formula	case	functional	remark	result
tetragonal HfO2 (P42/nmc) whose cation sites are 6.25% Y and 6.25% Sc and whose O sites are 3.12% vacant for charge compensation	fully relaxed Hf28Y2Sc2O62 supercell, one special quasi-random structure	DFT-HSE06	not checked against measurements; the tetragonal cell is distorted, and is tetragonal only on average	calculated bandgap (counting any defect levels) 5.94 eV
wurtzite AlN with Mg on 12.5% of the cation sites and Hf on 12.5% of the cation sites, with the dopants confined to every second basal plane	stress-free, Al36Mg6Hf6N48 cell	r2SCAN+rVV10	the same calculation in HSE06 missed its lab check	calculated bandgap (counting any defect levels) 2.89 eV
wurtzite Al0.67Sc0.33N alloyed with Ga at 16.7% of the cation sites	(0001) layer biaxially strained by -1%, one Al24Sc16Ga8N48 quasirandom cell, no configurational averaging	HSE06 on r2SCAN+rVV10 geometries	this method missed its lab check	calculated bandgap (counting any defect levels) 4.78 eV
brookite TiO2 alloyed with Ge on the Ti sublattice (1 Ge per 8 formula units)	zero-stress equilibrium geometry, P1 symmetry	HSE06 on r2SCAN+rVV10 geometries	not checked against measurements; the brookite cell's phonons weren't tested	calculated bandgap 3.97 eV
w-Al0.75Sc0.25N with 2.08% As on the anion sublattice	fully relaxed Al36Sc12N47As supercell, one special quasi-random structure	DFT-HSE06	this method missed its lab check	calculated bandgap (counting any defect levels) 3.84 eV
scandium-doped monoclinic HfO2, S.G. P21/c, 6.25% cation-site doping, O-site vacancies 1.56% compensating and 1.56% uncompensated	fully relaxed Hf30Sc2O62 supercell, one special quasi-random structure	DFT-r2SCAN	not checked against measurements	calculated bandgap (counting any defect levels) 2.01 eV
Pca2₁ ZrO2 with 6.25% Lu on cation sites, compensated by vacancies on 1.56% of O sites	(001) layer biaxially strained by -2%, one Zr30Lu2O63 quasirandom cell, no configurational averaging	HSE06 on r2SCAN+rVV10 geometries	not checked against measurements	calculated bandgap (counting any defect levels) 4.84 eV
Zn-Zr co-doped wurtzite AlN with 25% Zn and 25% Zr on the cation sites	fully relaxed Al24Zn12Zr12N48 supercell, one special quasi-random structure	DFT-HSE06	this method missed its lab check	calculated bandgap (counting any defect levels) 2.87 eV
zinc blende AlN with Zn on 8.33% of the cation sites and V on 4.17% of the cation sites	stress-free, one quasi-random Al42Zn4V2N48 cell	HSE06 on r2SCAN+rVV10 geometries	this method missed its lab check	calculated bandgap (counting any defect levels) 1.47 eV
a bilayer of PtSSe (S-Pt-Se from the bottom) on H-MoTe2 in AbA CaB stacking	sites lettered from the bottom, anions in capitals, strained to a common lattice	optB86b-vdW	not checked against measurements	calculated bandgap 0.43 eV
wurtzite ZnO with Sr on 16.7% of the cation sites	stress-free, one quasi-random Zn40Sr8O48 cell	DFT-HSE06	this method missed its lab check	calculated bandgap (counting any defect levels) 2.84 eV
(110) 180° domain wall in orthorhombic Pca21 Zr0.75Hf0.25O2	a twin that exchanges a and b, by the operation (b,-a,-c), cations ordered with one Hf in each 12-atom cell	HSE06 on r2SCAN+rVV10 geometries	not checked against measurements	calculated bandgap (of a single domain, on the supercell's k-mesh) 5.60 eV; calculated bandgap (with the walls, on the supercell's k-mesh) 5.40 eV; valence band maximum referenced to the monodomain VBM 0.06 eV; conduction band edge relative to a single domain's -0.15 eV
4-formula-unit perovskite SrTiO3 cell containing 1 Sc in place of Ti and 1 H on interstitial sites	relaxed to zero stress, lowest-energy configuration sampled, SG P1	HSE06 on r2SCAN+rVV10 geometries	not checked against measurements	calculated bandgap 3.46 eV
wurtzite GaN alloyed with Sc at 12.5% of the cation sites	zero stress, one Ga42Sc6N48 SQS supercell, coherent switching path through the planar layered-hexagonal structure	HSE06 on r2SCAN+rVV10 geometries	-	calculated bandgap (at the transition state) 2.76 eV
HfO2 in the orthorhombic Pbcn structure with 6.25% La on the cation sublattice and 1.56% charge-compensating vacancies on the O sublattice	fully relaxed Hf30La2O63 supercell, one special quasi-random structure	HSE06 on r2SCAN+rVV10 geometries	not checked against measurements	calculated bandgap (counting any defect levels) 4.91 eV
HfO2, polar orthorhombic phase (Pca21)	(001)-oriented film, -2% biaxial strain	DFT-r2SCAN	not checked against measurements	calculated bandgap 4.97 eV
titanium-doped Hf0.5Zr0.5O2 in the polar Pca2_1 phase, Ti on 6.25% of cation sites	film constrained in plane to the (001) net of the polar phase, biaxially strained by +3%, own lowest-energy orientation, alloy modeled by one Hf15Zr15Ti2O64 SQS	HSE06 on r2SCAN+rVV10 geometries	not checked against measurements	calculated bandgap (counting any defect levels) 4.85 eV
tetragonal (P42/nmc) ZrO2 with Ti on 18.8% of the cation sites	stress-free, one quasi-random Zr26Ti6O64 cell	DFT-PBEsol	not checked against measurements; the tetragonal cell is distorted, and is tetragonal only on average	calculated bandgap (counting any defect levels) 3.01 eV
monoclinic (P21/c) ZrO2 with Ga on 6.25% of the cation sites and compensating vacancies on 1.56% of the O sites	stress-free, one quasi-random Zr30Ga2O63 cell	r2SCAN+rVV10	not checked against measurements	calculated bandgap (counting any defect levels) 4.10 eV
polar orthorhombic (Pca21) Hf0.5Zr0.5O2 with Al on 6.25% of the cation sites and compensating vacancies on 1.56% of the O sites	(001) film at +2% biaxial strain, one quasi-random Hf15Zr15Al2O63 cell	DFT-PBEsol	not checked against measurements	calculated bandgap (counting any defect levels) 3.50 eV
o-Hf0.75Zr0.25O2 (Pca2₁, polar) with 3.12% of O sites vacant and uncompensated	zero stress, one Hf24Zr8O62 SQS supercell, coherent switching, oxygen moving across the cation planes, Pbcm pathway	HSE06 on r2SCAN+rVV10 geometries	-	calculated bandgap (at the transition state) 2.77 eV
rutile TiO2 with 2 Ti replaced by Sc and 1 oxygen vacancy in a supercell of 12 formula units	Pm-symmetry configuration, lowest in energy of those found, stress σ = 0	DD-PBE0 on r2SCAN+rVV10 geometries	not checked against measurements; the rutile cell can't hold a distortion that may lower it	calculated bandgap 3.32 eV
Pca2₁ ZrO2 with 12.5% In on cation sites, compensated by vacancies on 3.12% of O sites	all stresses relaxed to zero, one SQS model Zr28In4O62, homogeneous (not domain-wall) switching with polar and spacer layers swapped	HSE06 on r2SCAN+rVV10 geometries	-	calculated bandgap (at the transition state) 5.16 eV
antiparallel-stacked heterobilayer of PtS2 atop GaS with the stacking sequence AbbA BaC	stacking written from the bottom layer up, anion sites capitalized, lattice mismatch fully accommodated by strain	HSE06 on r2SCAN+rVV10 geometries	not checked against measurements	calculated bandgap 2.23 eV